Simulation summary

1. Ti2Al3Si (Pm): PBE (remark: doubtful: it includes the strain energy of another functional's geometry) E_mix (ref. TiSi2 and TiAl2, both Cmcm) 20.78 meV atom⁻¹